{"formula": "HfAuCd₂", "sg": "F4̄3m", "xc": "SevenNet-l3i5 (machine-learned potential)", "remark": "without LO-TO splitting", "top zone-centre optical mode [cm^-1]": 122}
{"formula": "Cd3S2Se", "sg": "Cmc21", "xc": "hybrid DFT (HSE06)", "theoretical band gap [eV]": 1.98}
{"formula": "RhPtSi", "sg": "F4̄3m", "xc": "DFT (PBEsol)", "remark": "without LO-TO splitting", "top zone-centre optical mode [cm^-1]": 364}
{"formula": "Y4AsS3", "sg": "I4/mmm", "xc": "HSE12s", "average volume per atom [Å3/atom]": 21.8}
{"formula": "Sr2SnO4", "sg": "Cmce", "xc": "mBEEF", "average volume per atom [Å3/atom]": 15.1}
{"formula": "Ta₂TiCo₉", "sg": "P3̄m1", "case": "-3% biaxial strain in the (0001) plane", "xc": "hybrid DFT (HSE06)", "DOS within ~0.4 eV of EF [states/eV per atom]": 0.265, "energy relative to the unstrained structure [meV/atom]": 42.38, "mean in-plane stress (negative in compression) [GPa]": -21.23}
{"formula": "LiHfRhPb", "sg": "F4̄3m", "xc": "hybrid DFT (HSE06)", "theoretical smallest direct gap [eV]": 2.158, "harmonic average of the effective mass of holes over crystal directions [m_e]": 0.454}
{"formula": "Ga₂AlN₂P", "sg": "Imm2", "xc": "WC", "average volume per atom [Å3/atom]": 14.0}
{"formula": "CaPtSiGe₂", "sg": "I4mm", "case": "-1.2% biaxial strain in the (110) plane", "xc": "PET-OMat-S (machine-learned potential)", "energy relative to the unstrained structure [meV/atom]": 2.058, "mean in-plane stress (negative in compression) [GPa]": -1.418}
{"formula": "ZrPd₂O₆", "sg": "P3̄1m", "case": "-0.5% uniaxial strain along [1-100]", "xc": "DFT (PBEsol)", "energy relative to the unstrained structure [meV/atom]": 0.179, "uniaxial stress σ (positive in tension) [GPa]": -1.023}
{"formula": "Ti4RhAg", "sg": "P4/mmm", "xc": "rev-vdW-DF2", "formation enthalpy [eV atom⁻¹]": -0.34}
{"formula": "Cd₃ZnSe₃Te", "sg": "Cm", "xc": "DD-RSH-CAM", "theoretical smallest direct gap [eV]": 1.727}
{"formula": "SrMg₂P₂O₈", "sg": "R3̄", "xc": "DFT (PBEsol)", "lowest zone-center optical phonon frequency (negative if imaginary) [cm^-1]": 73.84, "⟨ε∞⟩": 2.929, "polarization-averaged long-wavelength refractive index": 1.711, "double refraction (ne − no)": -0.002}
{"formula": "GeSb₂Se₂Te₂", "sg": "R3̄m", "case": "+2% biaxial strain in the (10-10) plane, other dimensions held", "xc": "DFT (r2SCAN)", "remark": "without LO-TO splitting", "top zone-centre optical mode [cm^-1]": 172}
{"formula": "TaNb₂Cu₆In₃", "sg": "Cmmm", "xc": "DFT (PBEsol)", "average volume per atom [Å3/atom]": 15.3}
{"formula": "Cs₂Ag₃H₅", "sg": "C2/m", "xc": "r2SCAN+D4", "⟨ε∞⟩": 5.047, "polarization-averaged long-wavelength refractive index": 2.247}
{"formula": "Al5Sb3As2", "sg": "Cm", "xc": "DFT (r2SCAN)", "mass density [g/cm³]": 4.047, "mean nearest-neighbor separation [angstrom]": 2.548, "cell parameter a [angstrom]": 13.99, "cell length b [angstrom]": 4.228, "unit cell dimension c [angstrom]": 10.36, "β (conventional cell) [°]": 119.5}
{"formula": "ZnBAlS₄", "sg": "I4̄", "xc": "DFT (r2SCAN)", "mass density [g/cm³]": 2.931, "mean nearest-neighbor separation [angstrom]": 2.039, "cell parameter a [angstrom]": 5.350, "unit cell dimension c [angstrom]": 9.161, "mean distance d_avg of the 4 nearest atoms from the B site [angstrom]": 1.935}
{"formula": "YCuAl₅", "sg": "P4/mmm", "xc": "DFT (r2SCAN)", "DOS within ~0.2 eV of EF [states/eV per atom]": 0.279}
{"formula": "Cd₂Sb₂O₇", "sg": "C2/m", "xc": "DFT (PBEsol)", "remark": "without LO-TO splitting", "top zone-centre optical mode [cm^-1]": 822}
{"formula": "YPt₂Zn", "sg": "P4/mmm", "xc": "DFT (r2SCAN)", "average volume per atom [Å3/atom]": 17.5}
{"formula": "LaIrZn", "sg": "P6̄m2", "case": "+1.6% uniaxial strain along [1-100]", "xc": "DFT (r2SCAN)", "DOS within ~0.2 eV of EF [states/eV per atom]": 0.460, "mean Fermi speed [10⁵ m/s]": 4.348, "energy relative to the unstrained structure [meV/atom]": -0.035, "uniaxial stress σ (positive in tension) [GPa]": -0.271}
{"formula": "TaAl", "sg": "Cmcm", "xc": "PET-MAD-S 1.6 (machine-learned potential)", "average volume per atom [Å3/atom]": 16.4}
{"formula": "LaY₂ZrO", "sg": "P4/mmm", "xc": "DFT (PBEsol)", "c33 [GPa]": 125.7, "c44 [GPa]": 52.07, "intraband plasma frequency ωp (isotropic average) [eV]": 3.614, "ħω_p,ab [eV]": 3.512, "intraband plasma frequency ωp (E ∥ c) [eV]": 3.811, "orientation-averaged ρλ product [10⁻¹⁶ Ω m²]": 14.47}